1. aluminium phosphate (AlPO$_4$) in P2$_1$, conduction-band electrons: HSE06 + SOC Seebeck coefficient at 300 K and a carrier concentration of 1e+18 cm⁻³ -420 μV K⁻¹, Seebeck coefficient at 300 K and a carrier concentration of 1e+19 cm⁻³ -227 μV K⁻¹, Seebeck coefficient at 300 K and a carrier concentration of 1e+20 cm⁻³ -76 μV K⁻¹
2. Cs$_2$Li$_2$GeO$_4$ in P-1, conduction-band electrons: r²SCAN + SOC Seebeck coefficient at 300 K and a carrier concentration of 1e+18 cm⁻³ -385 μV K⁻¹, Seebeck coefficient at 300 K and a carrier concentration of 1e+19 cm⁻³ -196 μV K⁻¹, Seebeck coefficient at 300 K and a carrier concentration of 1e+20 cm⁻³ -60 μV K⁻¹
3. SrLaAuO$_3$ (strontium lanthanum gold oxide) in Cmcm, conduction-band electrons: r²SCAN + SOC Seebeck coefficient at 300 K and a carrier concentration of 1e+18 cm⁻³ -597 μV K⁻¹, Seebeck coefficient at 300 K and a carrier concentration of 1e+19 cm⁻³ -398 μV K⁻¹, Seebeck coefficient at 300 K and a carrier concentration of 1e+20 cm⁻³ -201 μV K⁻¹, Seebeck coefficient at 300 K and a carrier concentration of 1e+21 cm⁻³ -36 μV K⁻¹
4. SrAg6F8 in R-3, electrons: HSE06 + SOC Seebeck coefficient at 300 K and a carrier concentration of 1e+18 cm⁻³ -434 μV K⁻¹, Seebeck coefficient at 300 K and a carrier concentration of 1e+19 cm⁻³ -241 μV K⁻¹, Seebeck coefficient at 300 K and a carrier concentration of 1e+20 cm⁻³ -85 μV K⁻¹